HSE06@PBE gives Ge1 N4 Si2 (space group P2_1/m) a computed widest band gap in the vicinity of the Fermi level of 5.003 eV and a computed HOMO-LUMO gap of 5.003 eV.